Crystal & Symmetry & Case & Functional & Remark & Result \\
\hline
orthorhombic WScO$_{4}$ & Cmmm, No. 65 & - & r2SCAN+U & - & calculated band gap 1.80 eV \\
monoclinic TiMg$_{3}$SrN$_{4}$ & Cm, No. 8 & - & HSE06 & - & calculated least direct gap 3.52 eV \\
tetragonal HfSr$_{2}$GeO$_{6}$ & I4/m, No. 87 & - & HSE06 & - & calculated band gap 6.40 eV \\
hexagonal OsCrBa$_{2}$O$_{6}$ & P$\bar{6}$m2, No. 187 & - & r2SCAN linear response & - & magnon bandwidth by linear response 240 meV; Curie-Weiss temperature by linear response -925 K; magnon speed by linear response 66.0 km/s \\
corundum-type dicobalt trioxide & - & - & PBE+U & - & net moment 0.00 μB per atom \\
olivine-type lithium magnesium orthophosphate & - & - & r²SCAN & - & net moment 0.00 μB per atom \\
orthorhombic Co$_{5}$SrSi$_{3}$ & Cmcm, No. 63 & ISPIN = 1 & r²SCAN & - & volume 13.7 Å³ per atom \\
Sr2SnWO6 & P21/c & - & r2SCAN+U & - & density 6.51 g/cm³; energy above competing phases 166 meV/atom \\
tetragonal Cu$_{2}$SrO$_{2}$ & I$\bar{4}$2d, No. 122 & - & r²SCAN & - & volume 17.2 Å³ per atom \\
Cu2(PO4)F & C2/c & - & r²SCAN & - & largest atomic moment 0.71 μB; magnetisation 0.00 T; lead of parallel spins over the best other order -10 meV per magnetic atom \\
Mg2Ni6B & Fm-3m & - & r²SCAN & - & largest atomic moment 0.12 μB; magnetisation 0.07 T; size of the spin polarisation at Fermi level 77 %; lead of parallel spins over the best other order 2 meV per magnetic atom \\
triclinic VTiAl$_{2}$O$_{6}$ & P1, No. 1 & - & r2SCAN+U & - & density 4.36 g/cm³ \\
hexagonal NiCoGe & P6$_{3}$/mmc, No. 194 & double counting: fixed, kelvin: 600 & PBEsol+DMFT at 600 K with a fixed double counting, paramagnetic & - & paramagnet's gap by DMFT 0.0 eV; mass enhancement by DMFT 1.8; electronic heat capacity coefficient γ by DMFT, per formula unit 12.6 mJ/(mol K²); paramagnet's largest lasting local moment along one axis by DMFT 0.5 μB; largest instantaneous local moment along one axis by DMFT 1.48 μB \\
cubic PdK$_{2}$H$_{6}$ & Fm$\bar{3}$m, No. 225 & - & r²SCAN & - & net moment 0.00 μB per atom \\
orthorhombic BeSm$_{2}$SrO$_{5}$ & Pmc2$_{1}$, No. 26 & - & HSE06 & - & energy of formation -3.25 eV per atom \\
YPd3B2 & P6/mmm & - & r²SCAN & the magnetic order is undecided & net moment 0.00 μB per atom \\
tetragonal InNi$_{2}$Ti$_{2}$ & P4/mbm, No. 127 & - & PBE & - & volume 15.1 Å³ per atom \\
tetragonal Be$_{2}$PtPd & I4/mmm, No. 139 & - & r²SCAN & - & density 11.81 g/cm³; cohesive energy 5.04 eV/atom; states at Fermi level 0.243 per eV per atom \\
VSiF6 & Fm-3m & - & r²SCAN & - & energy of formation -3.27 eV per atom \\
orthorhombic NiCu$_{2}$O$_{4}$ & Pmma, No. 51 & - & r²SCAN & - & density 6.05 g/cm³; energy above competing phases 82 meV/atom; cohesive energy 4.16 eV/atom; states at Fermi level 0.47 per eV per atom \\
tetragonal Zn$_{2}$HgMg$_{2}$Se$_{5}$ & I$\bar{4}$m2, No. 119 & - & r2SCAN+rVV10 & - & volume 25.1 Å³ per atom \\
trigonal WScGdO$_{6}$ & P321, No. 150 & - & r2SCAN+U & the magnetic order is undecided & net moment 0.78 μB per atom \\
rhombohedral Tl$_{2}$MnTe$_{2}$O$_{6}$ & R$\bar{3}$m, No. 166 & - & r²SCAN & - & energy of formation -1.17 eV per atom \\
trigonal niobium indium carbide (Nb$_{2}$InC) & P$\bar{3}$m1, No. 164 & - & r²SCAN & - & net moment 0.00 μB per atom \\